Simulation summary

PbTiO<sub>3</sub> (space group Amm2, #38) by LDA -> relative energy E<sub>rel</sub> (reference: Pm-3m structure) -14.53 meV per atom
AlF<sub>3</sub> (space group Pm-3m, #221), started as R32 by r²SCAN -> relative energy E<sub>rel</sub> (reference: Pm-3m structure) 0.02 meV per atom